Simulation summary

Within ωB97X-D3(BJ), gaseous BaMe⁻ (singlet, anion of: methylbarium) is found to have a stockholder (Hirshfeld) charge on Ba of -0.44 e and a Hirshfeld charge of the methyl ligand of -0.56 e.
Within ωB97X-D3(BJ), gaseous BaCl⁻ (singlet, anion of: barium monochloride) is found to have a stockholder (Hirshfeld) charge on Ba of -0.47 e and a stockholder (Hirshfeld) charge on Cl of -0.53 e.